Relaxed structures from a DFT study of a Ge vacancy near the interface of pseudomorphic Ge on Si(001)

They can include metastable forms and reference structures, such as a clean host or a free molecule. Learned potentials proposed many of the starting structures, and made any amorphous part.

A periodic cell (Ge239Si240, charge -2), relaxed in HSE06:
479
Lattice="12.174 12.174 0 -12.174 12.174 0 0 0 33.8162" pbc="T T T"
Ge -0.609 1.826 0.703
Ge 3.041 3.043 0.703
Ge -1.827 5.478 0.703
Ge 1.825 6.695 0.703
Ge -6.697 7.914 0.702
Ge 5.478 7.914 0.703
Ge -3.044 9.131 0.703
Ge 9.13 9.131 0.703
Ge 0.609 10.347 0.702
Ge -7.915 11.565 0.703
Ge 4.262 11.566 0.703
Ge -4.262 12.783 0.702
Ge 7.912 12.784 0.703
Ge -0.609 14.001 0.702
Ge 3.044 15.219 0.703
Ge -5.48 16.436 0.702
Ge 6.695 16.436 0.703
Ge -1.827 17.653 0.702
Ge 1.825 18.87 0.702
Ge 0.608 22.522 0.703
Ge -0.001 0 2.17
Ge -1.218 3.652 2.17
Ge 2.433 4.869 2.17
Ge -6.087 6.088 2.17
Ge 6.086 6.088 2.17
Ge -2.435 7.305 2.17
Ge 1.217 8.521 2.17
Ge -7.306 9.739 2.17
Ge 4.87 9.74 2.171
Ge -3.653 10.957 2.169
Ge 8.521 10.958 2.17
Ge 0.001 12.174 2.168
Ge -8.524 13.391 2.17
Ge 3.652 13.393 2.17
Ge -4.872 14.609 2.168
Ge 7.304 14.61 2.171
Ge -1.218 15.827 2.169
Ge 2.435 17.045 2.17
Ge -2.436 19.478 2.17
Ge 1.216 20.695 2.17
Ge -3.044 3.044 3.633
Ge 0.607 4.26 3.633
Ge 4.26 5.479 3.632
Ge -4.26 6.696 3.632
Ge -0.609 7.912 3.633
Ge 3.043 9.131 3.632
Ge -5.479 10.347 3.631
Ge 6.696 10.35 3.633
Ge -1.825 11.565 3.629
Ge 10.347 11.566 3.633
Ge -10.349 12.781 3.634
Ge 1.826 12.784 3.631
Ge -6.697 13.999 3.631
Ge 5.478 14.002 3.634
Ge -3.046 15.219 3.629
Ge 0.607 16.437 3.631
Ge 4.261 17.654 3.632
Ge -4.262 18.872 3.633
Ge -0.611 20.087 3.632
Ge 3.042 21.303 3.632
Ge 1.216 2.433 5.096
Ge -3.651 4.871 5.097
Ge 0 6.086 5.097
Ge 3.651 7.305 5.097
Ge -4.869 8.522 5.096
Ge 7.303 8.524 5.097
Ge -1.217 9.739 5.094
Ge -9.741 10.953 5.097
Ge 2.435 10.958 5.094
Ge -6.087 12.172 5.095
Ge 6.087 12.176 5.096
Ge -2.436 13.392 5.09
Ge 9.739 13.392 5.098
Ge 1.216 14.611 5.095
Ge -7.306 15.825 5.094
Ge 4.87 15.83 5.096
Ge -3.654 17.044 5.094
Ge -0.002 18.261 5.096
Ge 3.652 19.479 5.098
Ge -1.22 21.913 5.097
Ge -0.61 1.826 6.562
Ge 3.042 3.043 6.559
Ge -1.826 5.476 6.564
Ge 1.825 6.695 6.561
Ge -6.694 7.913 6.561
Ge 5.478 7.914 6.561
Ge -3.042 9.128 6.56
Ge 9.129 9.134 6.564
Ge 0.609 10.348 6.557
Ge -7.913 11.56 6.558
Ge 4.261 11.566 6.559
Ge -4.257 12.779 6.555
Ge 7.913 12.783 6.562
Ge -0.614 14.005 6.555
Ge 3.042 15.223 6.558
Ge -5.48 16.435 6.557
Ge 6.697 16.436 6.562
Ge -1.829 17.655 6.56
Ge 1.824 18.871 6.561
Ge 0.606 22.521 6.562
Ge -1.215 3.651 8.03
Ge 2.437 4.869 8.023
Ge -6.085 6.088 8.027
Ge 6.082 6.085 8.022
Ge -2.429 7.305 8.026
Ge 1.22 8.525 8.022
Ge -7.3 9.737 8.027
Ge 4.866 9.741 8.023
Ge -3.647 10.955 8.024
Ge 8.518 10.959 8.03
Ge -0.003 12.179 8.015
Ge 12.171 12.173 8.026
Ge -8.524 13.386 8.018
Ge 3.653 13.398 8.018
Ge -4.868 14.605 8.015
Ge 7.306 14.61 8.026
Ge -1.224 15.828 8.024
Ge 2.429 17.046 8.027
Ge -2.442 19.479 8.026
Ge 1.214 20.695 8.027
Ge 0.612 4.264 9.492
Ge 4.258 5.482 9.489
Ge -4.255 6.694 9.491
Ge -0.602 7.912 9.49
Ge -9.131 9.13 9.488
Ge 3.045 9.127 9.489
Ge -5.47 10.343 9.492
Ge 6.691 10.346 9.492
Ge -1.818 11.561 9.489
Ge 10.345 11.571 9.495
Ge -10.35 12.787 9.487
Ge 1.823 12.792 9.473
Ge -6.694 13.992 9.473
Ge 5.479 13.997 9.487
Ge -3.053 15.222 9.489
Ge 9.132 15.213 9.495
Ge 0.599 16.441 9.492
Ge 4.26 17.653 9.488
Ge -4.269 18.872 9.49
Ge -0.616 20.09 9.491
Ge -9.743 10.957 10.948
Ge 2.432 10.972 10.931
Ge -6.085 12.172 10.947
Ge -2.436 13.392 10.944
Ge 1.214 14.612 10.947
Ge -7.303 15.811 10.931
Ge 4.872 15.826 10.948
Ge 1.226 2.439 10.956
Ge -3.64 4.871 10.956
Ge 0.028 6.096 10.958
Ge 3.652 7.305 10.959
Ge -4.851 8.52 10.96
Ge 7.275 8.514 10.958
Ge -1.193 9.741 10.957
Ge 6.077 12.171 10.956
Ge 9.739 13.392 10.97
Ge -3.678 17.042 10.957
Ge -0.02 18.264 10.96
Ge 3.652 19.479 10.955
Ge -1.231 21.913 10.956
Ge -0.601 1.84 12.425
Ge 3.052 3.065 12.412
Ge -1.804 5.484 12.411
Ge 1.839 6.699 12.445
Ge -6.687 7.911 12.414
Ge 5.464 7.911 12.444
Ge -3.015 9.126 12.423
Ge 9.107 9.126 12.411
Ge 0.645 10.331 12.421
Ge 4.251 11.545 12.411
Ge -7.917 11.568 12.41
Ge -4.26 12.785 12.411
Ge 7.904 12.769 12.425
Ge -0.611 13.999 12.411
Ge 3.046 15.216 12.409
Ge 6.704 16.431 12.411
Ge -5.516 16.453 12.421
Ge -1.856 17.658 12.422
Ge 1.816 18.872 12.414
Ge 0.599 22.527 12.411
Ge -1.171 3.682 13.893
Ge 2.572 4.905 13.904
Ge 5.934 6.04 13.917
Ge -6.06 6.088 13.876
Ge -2.369 7.31 13.891
Ge 1.369 8.57 13.917
Ge -7.309 9.739 13.87
Ge 4.731 9.705 13.904
Ge 8.473 10.928 13.893
Ge -3.643 10.957 13.871
Ge 0.016 12.17 13.861
Ge 12.159 12.172 13.88
Ge -8.523 13.399 13.863
Ge 3.652 13.385 13.863
Ge -4.887 14.613 13.861
Ge 7.318 14.611 13.88
Ge -1.228 15.826 13.871
Ge 2.438 17.045 13.87
Ge -2.502 19.474 13.891
Ge 1.189 20.696 13.876
Ge -3.012 3.056 15.326
Ge 0.699 4.307 15.315
Ge -4.216 6.702 15.326
Ge -0.498 7.931 15.318
Ge 6.603 10.302 15.315
Ge -5.478 10.352 15.327
Ge -1.808 11.559 15.33
Ge 10.315 11.554 15.326
Ge -10.355 12.796 15.329
Ge 1.843 12.751 15.336
Ge -6.714 14.033 15.336
Ge 5.484 13.987 15.329
Ge -3.063 15.224 15.33
Ge 0.607 16.432 15.327
Ge 4.276 17.653 15.325
Ge -4.373 18.852 15.318
Ge -0.655 20.081 15.326
Ge 3.027 21.305 15.325
Ge 4.114 5.852 15.583
Ge 3.19 8.758 15.583
Ge 2.474 10.859 16.708
Ge -7.344 15.925 16.708
Ge 1.237 2.463 16.794
Ge -3.52 4.91 16.795
Ge 0.347 6.2 16.805
Ge 6.955 8.409 16.805
Ge -4.853 8.524 16.787
Ge -1.174 9.733 16.792
Ge -9.791 10.948 16.787
Ge 6.066 12.147 16.794
Ge -6.11 12.183 16.779
Ge -2.436 13.392 16.783
Ge 9.738 13.392 16.791
Ge 1.239 14.6 16.778
Ge 4.92 15.835 16.787
Ge -3.697 17.051 16.792
Ge -0.019 18.259 16.787
Ge 3.651 19.479 16.787
Ge -1.351 21.873 16.795
Si -0.597 1.834 18.18
Si -1.617 5.546 18.159
Si 2.386 6.871 18.158
Si 4.915 7.738 18.158
Si -6.687 7.914 18.184
Si -3.016 9.135 18.182
Si 8.919 9.064 18.159
Si 0.665 10.356 18.182
Si 4.218 11.547 18.184
Si -7.941 11.56 18.184
Si -4.272 12.782 18.186
Si 7.9 12.776 18.18
Si -0.599 14.001 18.186
Si -9.09 15.237 18.183
Si 3.07 15.224 18.184
Si -5.536 16.427 18.182
Si 6.775 16.459 18.177
Si -1.855 17.649 18.182
Si 1.816 18.869 18.184
Si 0.527 22.499 18.177
Si -1.176 3.676 19.525
Si 2.501 4.916 19.522
Si -6.063 6.09 19.533
Si 5.994 6.091 19.516
Si -2.38 7.309 19.525
Si 1.308 8.519 19.517
Si -7.31 9.739 19.534
Si 4.801 9.693 19.522
Si 8.478 10.933 19.525
Si -3.646 10.957 19.533
Si 0.013 12.169 19.532
Si 12.156 12.17 19.532
Si -8.529 13.396 19.533
Si 3.658 13.388 19.533
Si -4.884 14.614 19.532
Si 7.321 14.614 19.532
Si -1.225 15.827 19.533
Si 2.439 17.045 19.534
Si -2.491 19.474 19.525
Si 1.192 20.694 19.533
Si -3.02 3.059 20.875
Si 0.653 4.29 20.868
Si -4.225 6.696 20.877
Si -0.548 7.916 20.866
Si -5.476 10.344 20.89
Si 6.65 10.319 20.868
Si -1.817 11.569 20.89
Si 10.322 11.551 20.875
Si -10.355 12.778 20.886
Si 1.828 12.795 20.899
Si -6.699 13.989 20.899
Si 5.483 14.005 20.886
Si -3.054 15.215 20.89
Si 0.604 16.439 20.89
Si 4.273 17.653 20.886
Si -4.324 18.868 20.866
Si -0.647 20.088 20.877
Si 3.03 21.304 20.886
Si 4.272 5.437 20.957
Si 3.03 9.173 20.957
Si 1.228 2.447 22.232
Si -3.641 4.87 22.245
Si 0.016 6.092 22.244
Si -4.854 8.517 22.239
Si 7.286 8.518 22.244
Si -1.191 9.736 22.233
Si -9.744 10.956 22.248
Si 6.075 12.163 22.232
Si -2.436 13.392 22.25
Si 9.738 13.392 22.231
Si 4.873 15.827 22.248
Si -3.68 17.047 22.233
Si -0.018 18.267 22.239
Si 3.651 19.479 22.241
Si -1.23 21.913 22.245
Si 3.651 7.305 22.263
Si 2.426 10.991 22.293
Si -6.085 12.166 22.253
Si 1.214 14.617 22.253
Si -7.297 15.793 22.293
Si -0.605 1.829 23.587
Si -1.814 5.481 23.599
Si 1.829 6.697 23.619
Si -6.689 7.911 23.596
Si 5.473 7.913 23.619
Si -3.025 9.128 23.593
Si 9.117 9.129 23.599
Si 0.601 10.36 23.627
Si -7.915 11.56 23.608
Si 4.265 11.583 23.625
Si -4.259 12.779 23.61
Si 7.907 12.78 23.587
Si -0.613 14.004 23.61
Si -9.136 15.201 23.625
Si 3.044 15.224 23.608
Si -5.472 16.423 23.627
Si 6.701 16.437 23.602
Si -1.846 17.655 23.593
Si 1.818 18.873 23.596
Si 0.601 22.52 23.601
Si -0.001 0.004 24.955
Si -1.215 3.65 24.956
Si 2.433 4.865 24.971
Si -6.085 6.087 24.96
Si 6.086 6.084 24.972
Si -2.429 7.304 24.96
Si 1.216 8.525 24.972
Si -7.301 9.733 24.96
Si 4.869 9.745 24.971
Si -3.644 10.951 24.96
Si 8.518 10.96 24.956
Si -0.009 12.183 24.979
Si -8.525 13.378 24.976
Si 3.654 13.405 24.977
Si -4.863 14.6 24.978
Si 7.304 14.605 24.955
Si -1.228 15.833 24.96
Si 2.43 17.05 24.96
Si -2.442 19.479 24.96
Si 1.214 20.696 24.96
Si -3.043 3.042 26.314
Si 0.606 4.257 26.324
Si 4.26 5.475 26.328
Si -4.258 6.697 26.318
Si -0.609 7.914 26.327
Si 3.043 9.134 26.328
Si -5.474 10.345 26.318
Si 6.697 10.353 26.324
Si -1.831 11.568 26.332
Si 10.346 11.568 26.314
Si -10.353 12.775 26.327
Si 1.825 12.788 26.328
Si -6.696 13.996 26.328
Si 5.482 14.009 26.327
Si -3.041 15.216 26.332
Si 0.603 16.439 26.318
Si 4.259 17.656 26.318
Si -4.262 18.87 26.327
Si -0.613 20.087 26.318
Si 3.043 21.302 26.318
Si 1.215 2.431 27.683
Si -3.652 4.868 27.675
Si -0.002 6.085 27.682
Si 3.651 7.305 27.683
Si -4.868 8.521 27.68
Si 7.305 8.525 27.682
Si -1.218 9.739 27.685
Si -9.741 10.95 27.682
Si 2.434 10.96 27.685
Si -6.085 12.169 27.682
Si 6.087 12.178 27.683
Si -2.436 13.392 27.692
Si 9.738 13.392 27.677
Si 1.214 14.615 27.681
Si -7.305 15.823 27.685
Si 4.87 15.833 27.682
Si -3.653 17.044 27.685
Si -0.003 18.263 27.68
Si 3.651 19.479 27.68
Si -1.219 21.915 27.675
Si -0.611 1.824 29.039
Si 3.041 3.041 29.041
Si -1.828 5.477 29.038
Si 1.825 6.695 29.04
Si -6.696 7.914 29.038
Si 5.478 7.915 29.04
Si -3.045 9.13 29.042
Si 9.131 9.133 29.038
Si 0.608 10.349 29.043
Si -7.914 11.562 29.038
Si 4.261 11.568 29.041
Si -4.264 12.783 29.045
Si 7.914 12.785 29.039
Si -0.607 14.001 29.045
Si 3.042 15.221 29.038
Si -5.479 16.435 29.043
Si 6.697 16.439 29.039
Si -1.826 17.653 29.042
Si 1.824 18.87 29.038
Si 0.606 22.518 29.039
Si -1.219 3.651 30.398
Si 2.433 4.869 30.399
Si -6.086 6.089 30.398
Si 6.086 6.088 30.399
Si -2.436 7.303 30.398
Si 1.217 8.521 30.399
Si -7.305 9.738 30.398
Si 4.869 9.741 30.399
Si -3.653 10.956 30.401
Si 8.522 10.958 30.398
Si 0.001 12.175 30.402
Si 12.172 12.172 30.397
Si -8.523 13.389 30.398
Si 3.651 13.395 30.398
Si -4.872 14.609 30.402
Si 7.304 14.611 30.397
Si -1.218 15.827 30.401
Si 2.434 17.045 30.398
Si -2.435 19.48 30.398
Si 1.215 20.694 30.398
Si -3.044 3.044 31.759
Si 0.607 4.26 31.758
Si 4.259 5.479 31.758
Si -4.261 6.697 31.759
Si -0.61 7.912 31.758
Si -9.132 9.13 31.757
Si 3.043 9.131 31.758
Si -5.48 10.348 31.759
Si 6.696 10.349 31.758
Si -1.826 11.566 31.759
Si 10.347 11.565 31.759
Si -10.349 12.781 31.757
Si 1.827 12.784 31.76
Si -6.698 14 31.76
Si 5.478 14.002 31.757
Si -3.045 15.218 31.759
Si 0.609 16.436 31.759
Si 4.261 17.654 31.757
Si -4.262 18.871 31.758
Si -0.61 20.087 31.759
Si 1.216 2.434 33.111
Si -3.653 4.87 33.113
Si -0.001 6.086 33.112
Si 3.651 7.305 33.113
Si -4.87 8.522 33.113
Si 7.304 8.523 33.112
Si -1.218 9.739 33.112
Si -9.74 10.956 33.112
Si 2.436 10.957 33.113
Si -6.089 12.174 33.113
Si 6.087 12.176 33.111
Si -2.436 13.392 33.113
Si 9.738 13.392 33.112
Si 1.218 14.61 33.113
Si -7.307 15.827 33.113
Si 4.869 15.828 33.112
Si -3.654 17.045 33.112
Si -0.001 18.261 33.113
Si 3.651 19.479 33.112
Si -1.218 21.913 33.112
